Simulation summary

* unsupported 6-cation-layer (001) slab cleaved from ferroelectric o-ZrO₂ (Pca21), polar axis c, at -1.5% biaxial strain, bare, faces named by its polarization as cut: HSE06 on r²SCAN+rVV10 geometries (remark: not checked against measurements) relative energy of the identically strained bulk counterpart (unstrained monoclinic P21/c bulk taken as zero) 81.1 meV per cation
* substrate-free HfO₂ film 8 cation layers thick, cut parallel to the (112) plane of the tetragonal P42/nmc crystal, indexed on a 3.6 × 3.6 × 5.2 Å cell, at -1.5% biaxial strain, bare: HSE06 on r²SCAN+rVV10 geometries (remark: not checked against measurements) relative energy of the identically strained bulk counterpart (unstrained monoclinic P21/c bulk taken as zero) 170.3 meV per cation
* substrate-free Hf₀.₅Zr₀.₅O₂ film 6 cation layers thick, cut parallel to the (001) plane of the tetragonal P42/nmc crystal, indexed on a 3.6 × 3.6 × 5.2 Å cell, Hf and Zr in alternate planes, at +1.5% biaxial strain, bare, held to its symmetry: r²SCAN on r²SCAN+rVV10 geometries (remark: not checked against measurements) relative energy of the identically strained bulk counterpart (unstrained monoclinic P21/c bulk taken as zero) 134.3 meV per cation